Simulation summary

orthorhombic Ni3AuCu2Sn2 (No. 38), ε_[001] = +2%, uniaxial | DFT-PBEsol | mean density of states in a window of roughly ±0.2 eV centred on E_F: 0.555 states/eV per atom | E(ε) − E(0): 1.680 meV/atom | tension-positive uniaxial stress: 2.134 GPa
KNCO (R3m) | DFT-PBEsol | m_e*: 0.67 m₀
hexagonal W2MoSe6 (No. 187) | mTASK | m_h* (harmonic average over directions): 0.881 m₀
Sn2GeSi (R-3m), +1.2% biaxial strain in the (11-20) plane | DFT-r2SCAN | cell volume per atom: 28.5 A^3/atom